Computed values

formula	space group	system	theory	remark	result
CoCu2Al4	C2/m, no. 12	-	r2SCAN meta-GGA	-	unit-cell edge length a 8.355 Å; cell parameter along the b axis 2.776 Å; unit cell dimension c 7.985 Å
Hf3Ta2S2Se8	Cm, no. 8	2D sheet, 2 layers	r2SCAN+D3(BJ)	-	work function Φ 5.3 eV
Mg3AuZn2	P4/mmm	(110) surface, 7.0 Å film	BEEF-vdW	-	surface energy per unit area 0.7 J m⁻²
Sr2SnI6	C2/m, no. 12	-	r2SCAN+D3(BJ)	doubtful	average electron effective mass 0.69 mₑ
Ca6GaAu7	P1, no. 1	far pair	r2SCAN+SOC	-	electronic DOS in a window of about ±0.4 eV centered on the Fermi energy 0.461 states/eV per atom
mullite-type Bi2Fe4O9	-	-	r2SCAN meta-GGA	not the ground state	ΔH_f -1.5 eV/atom
Sc4PdAu2Ga	R-3m, no. 166	-	GGA-PBEsol	-	electronic DOS in a window of about ±0.4 eV centered on the Fermi energy 0.744 states/eV per atom
CaY2ZrO6	R3, no. 146	Cd_Y center (site 2 of 2), 1 in 8	r2SCAN meta-GGA	-	net spin magnetisation per cell 1 μ_B; max. atomic spin moment m_s 0.197 μ_B
rhombohedral β-CuCNS	-	Cd_Cu center, 12.5% Cd	r2SCAN meta-GGA	-	unit-cell edge length a 3.855 Å; unit cell dimension c 16.59 Å; avg. dopant–NN distance 2.226 Å; relative variation of the volume per atom 4.914 %
Co4InS8	F-43m, no. 216	Co_S× center (3-fold site), 26-atom cell, from the pure elements	HSE06 hybrid DFT	doubtful: it includes the strain energy of another functional's geometry	formation energy 1.5 eV
Zr2Cu2GeSiP2	P-4m2	neutral Zr interstitial, 32-atom cell	DFT-LDA	-	electronic DOS in a window of about ±0.4 eV centered on the Fermi energy 0.286 states/eV per atom
LaPdGa2Si	Imm2, no. 44	-	optB88-vdW	doubtful: it includes the strain energy of another functional's geometry	ΔH_f -0.7 eV/atom
PtAuGa2	Pmc21, no. 26	(110) surface, 9.3 Å film	mBEEF	-	work function Φ 4.4 eV
ZrSe3	P21/m, no. 11	W_Zr center, 1 in 12	r2SCAN+rVV10	-	calculated E_gap (HOMO-LUMO) 0.000 eV
ScZr2Zn3	P4/mmm	-	vdW-DF	doubtful: it includes the strain energy of another functional's geometry	ΔH_f -0.3 eV/atom
In4Al4P7As	Pm, no. 6	Ge_In center (site 3 of 4), 1 in 8	GGA-PBEsol	-	substitution energy 1.0 eV
Rh3IrGe4	Pm	neutral Ge vacancy (site 4 of 4), 32-atom cell, from the pure elements	PET-OMat-S (machine-learned potential)	-	formation energy 2.8 eV
Fe2CoGe	F-43m	-	GGA-PBEsol	-	elastic stiffness constant C44 137.9 GPa; max. atomic spin moment m_s 2.663 μ_B; Poisson's ratio from the Hill-averaged bulk and shear moduli 0.329
BaSrMgAs2	Cmc21, no. 36	(100) surface, 6.8 Å film	r2SCAN meta-GGA	-	ionization energy 3.5 eV
Ni3CuAl2	P4/mmm	(110) surface, 4.1 Å film	DFT-LDA	-	work function Φ 4.9 eV
TaRh3	P63/mmc, no. 194	(0001) surface, 4.4 Å film	HSE06 hybrid DFT	-	calculated energy band gap 0.0 eV
HfTaSSe3	P3m1, no. 156	V_Hf× center, 24-atom cell	HSEsol	-	electronic DOS in a window of about ±0.4 eV centered on the Fermi energy 0.490 states/eV per atom
CrNi4	I4/m	(001) surface, 5.2 Å film	GGA-PBEsol	-	work function Φ 4.9 eV
K2SrCd2O4	C2/m, no. 12	(010) surface, 5.6 Å film	r2SCAN meta-GGA	-	surface energy per unit area 0.7 J m⁻²